Within PBEsol, AgHg2BSe4 (I-4, no. 82) (remark: without LO-TO splitting) is found to have a top optical phonon of 541 cm-1.

Within PBEsol, PdAu4Al (Amm2, no. 38) is found to have a density of states within about 0.4 eV of the Fermi level of 0.334 states/eV per atom.